Simulation summary

## cubic Y2O3, point defect Cl_O, charge -1, spin 1, about C1 symmetry, nucleus: Y with 5 O at 2.17 to 2.38 Å and 1 Cl at 2.64 Å, 3.96 Å from the atom with the most spin
DD-PBE0 on HSE06 geometries results
remark: hardly checked against measurements for such a metal; the orbital term is left out, and may be large; the isotropic part lacks core polarization
⁸⁹Y isotropic hyperfine coupling constant: -36.4 MHz
⁸⁹Y dipolar hyperfine coupling constant T (A∥ = A_iso + 2T): -1.94 MHz